DFT results

formula, space group, case, theory, remark, E_form [eV]
La8PtAs3Te4, R-3m, "neutral As vacancy, 32-atom cell, from the pure elements", TM, doubtful: it includes the strain energy of another functional's geometry, 4.08